At the DFT (r2SCAN) level, Pd$_3$PtAu (space group #14) shows a N_4d(E$_F$) of Pd in states/(eV·Pd atom) of 1.18, a N_5d(E$_F$) of Pt in states/(eV·Pt atom) of 1.55 and a N_5d(E$_F$) of Au in states/(eV·Au atom) of 0.32.

According to r2SCAN+rVV10, Cs$_3$Ca$_2$CdBr$_9$ (space group #164) has a m$_e$* in the ab plane of 0.54 m₀ and a c-axis electron effective mass of 0.59 m₀.

At the r2SCAN+rVV10 level, PdGa$_2$Br$_6$Cl$_2$ (space group #12) shows a m$_e$* of 5.30 m₀.

At the r2SCAN+rVV10 level, Cs$_2$KMg$_2$Br$_7$ (space group #139) shows an atomic volume of 32.9 A^3/atom.